Calculated properties

Formula, Symmetry, Theory, ρ [g/cm3], Energy above the convex hull of competing phases [meV atom⁻¹], Cohesive energy per atom [eV atom⁻¹]
tetragonal Ag2CdSiS4, I-42m, r²SCAN, 4.52, 14, 3.46